Simulation summary

crystal; space group; case; functional; energy difference ΔE with respect to the unstrained lattice [meV per atom]; uniaxial tensile stress (negative in compression) [GPa]
CuAu-ordered AlGaAs2; P-4m2; uniaxial strain ε = -0.5% along [100]; GFN1-xTB (tight binding); 0.141; -0.407